Simulation summary

formula  symmetry  case  theory  result
lead zinc tin oxide PbZn16Sn7O32  C2/m  -  r2SCANh  volume 11.6 Å³ per atom
V2SiO4  Imma  neutral Si vacancy, Si-rich  DFT (r2SCAN)  formation energy 2.73 eV
Ti4(CN2)N4  Immm  -  DFT (r2SCAN)  computed E_gap 0.00 eV
strontium gallium germanide Sr5Ga2Ge  I4/mcm  -  DFT (r2SCAN)  mass density 3.96 g/cm^3; ΔE vs. competing phases 39 meV/atom; cohesive energy (E_coh) 2.78 eV atom⁻¹; electronic density of states at the Fermi level N(E_F) 0.48 per eV per atom
Ba2CBi  P1  -  r2SCAN+rVV10  mass density 5.99 g/cm^3; cohesive energy (E_coh) 4.45 eV atom⁻¹
CsSnBr3  Pnma  -  r2SCAN+rVV10  volume 35.6 Å³ per atom
nickel telluride NiTe3  C2/m  (11-3) face, treated as non-magnetic  r2SCAN+rVV10  surface energy 0.28 J m-2
Ta2CSe2 (0001) surface  P-3m1  -  DFT (r2SCAN)  workfunction 5.05 eV